First-principles data

ZnO (P63mc) with Sc on 2.78% of the Zn sites (1.2×10²¹ cm⁻³), periodic array of neutral dopants, at the undoped r2SCAN lattice, no spin-orbit coupling by LAK on r²SCAN geometries (remark: the same calculation in HSE06 missed its lab check) → Fermi level above the valence band edge 2.668 eV, rise of the absorption edge 1.341 eV, optical effective mass of the electrons 0.473 m_e, unscreened plasma energy 1.85 eV
silicon-doped InP (F-43m) with a dopant concentration of 3.1×10²⁰ atoms/cm³ (1.56% of the indium replaced), periodically arranged neutral impurities, cell dimensions from r2SCAN+rVV10 for the undoped crystal, no spin-orbit interaction by TASK on r²SCAN geometries (remark: the same calculation in HSE06 missed its lab check; the band is ill-defined at some k-points; the Fermi level is uncertain; the sampled k-points may miss some valleys) → Fermi level above the valence band edge 2.425 eV, rise of the absorption edge 0.682 eV
GaAs (F-43m) with Si on 1.56% of the Ga sites (3.4×10²⁰ cm⁻³), periodic array of neutral dopants, at the undoped r2SCAN lattice, no spin-orbit coupling by r2SCAN meta-GGA (remark: the same calculation in HSE06 missed its lab check; the sampled k-points may miss some valleys) → Fermi level above the valence band edge 1.525 eV, rise of the absorption edge 0.642 eV, optical effective mass of the electrons 0.181 m_e, unscreened plasma energy 1.62 eV
heavily doped InGaZnO4 (R3m) in which 3.1×10²¹ zirconium atoms per cm³ replace 25% of the gallium atoms, crystalline, Ga and Zn in distinct layers, ordered neutral dopants, lattice constants fixed at pristine r2SCAN values, SOC neglected by LAK on r²SCAN geometries (remark: the same calculation in HSE06 missed its lab check; the Fermi level is uncertain) → Fermi level above the valence band edge 4.088 eV, rise of the absorption edge 2.115 eV
SnO2 (P42/mnm) with Ta on 4.17% of the Sn sites (1.1×10²¹ cm⁻³), periodic array of neutral dopants, at the undoped r2SCAN lattice, no spin-orbit coupling by LAK on r²SCAN geometries (remark: the same calculation in HSE06 missed its lab check; the Fermi level is uncertain) → Fermi level above the valence band edge 3.510 eV, rise of the absorption edge 1.508 eV
ZnO (P63mc) with La on 2.78% of the Zn sites (1.2×10²¹ cm⁻³), periodic array of neutral dopants, at the undoped r2SCAN lattice, no spin-orbit coupling by HSE06 on r²SCAN geometries (remark: this method missed its lab check) → Fermi level above the valence band edge 3.634 eV, rise of the absorption edge 1.265 eV, optical effective mass of the electrons 0.440 m_e, unscreened plasma energy 1.92 eV
Fd-3m silicon host with bismuth impurities at 3.12% occupancy of the Si site (1.5×10²¹ cm⁻³), periodic neutral impurities, r2SCAN lattice of the undoped host, spin-orbit coupling neglected by HSE06 on r²SCAN geometries (remark: this method missed its lab check) → Fermi level above the valence band edge 1.377 eV, optical effective mass of the electrons 0.348 m_e, unscreened plasma energy 2.48 eV
hexagonal SiC (4H, P6₃mc) containing 7.6×10²⁰ P atoms/cm³ in place of 1.56% of the Si atoms, neutral impurity under periodic boundary conditions, cubic-like (k) site surrounded by 4 C, site-symmetry group 3m, cell held at the undoped r2SCAN lattice, without spin-orbit coupling by HSE06 on r²SCAN geometries (remark: this method missed its lab check; another form is close in energy, and other methods may prefer it) → Fermi level above the valence band edge 3.372 eV, optical effective mass of the electrons 0.428 m_e, unscreened plasma energy 1.56 eV
bismuth-doped SiGe (F-43m) with a dopant concentration of 7.3×10²⁰ atoms/cm³ (3.12% of the germanium replaced), chemically ordered alloy, periodic neutral impurities, r2SCAN lattice of the undoped host, spin-orbit coupling neglected by r2SCAN meta-GGA (remark: the same calculation in HSE06 missed its lab check) → Fermi level above the valence band edge 0.937 eV, optical effective mass of the electrons 0.362 m_e, unscreened plasma energy 1.67 eV
R3m-structured InGaZnO4 with 7.7×10²⁰ W atoms per cubic centimeter in place of 6.25% of its In atoms, crystal with Ga and Zn in separate layers, periodic array of neutral dopants, at the undoped r2SCAN lattice, site symmetry 3m, no spin-orbit coupling by TASK on r²SCAN geometries (remark: the same calculation in HSE06 missed its lab check; dopant states pin the Fermi level, so the carrier count is an estimate) → Fermi level above the valence band edge 3.126 eV, rise of the absorption edge 0.458 eV
4H-SiC (P63mc) with As on 6.25% of the Si sites (3.0×10²¹ cm⁻³), periodic array of neutral dopants, site beside 4 C (quasi-cubic), at the undoped r2SCAN lattice, site symmetry 3m, no spin-orbit coupling by HSE06 on r²SCAN geometries (remark: this method missed its lab check; another form is close in energy, and other methods may prefer it; the Fermi level is uncertain) → Fermi level above the valence band edge 3.438 eV
hexagonal SiC (4H, P6₃mc) containing 7.6×10²⁰ P atoms/cm³ in place of 1.56% of the C atoms, neutral impurity under periodic boundary conditions, hexagonal-layer site surrounded by 4 Si, site-symmetry group 3m, cell held at the undoped r2SCAN lattice, without spin-orbit coupling by TASK on r²SCAN geometries (remark: the same calculation in HSE06 missed its lab check; another form is close in energy, and other methods may prefer it) → Fermi level above the valence band edge 3.204 eV, optical effective mass of the electrons 0.401 m_e, unscreened plasma energy 1.61 eV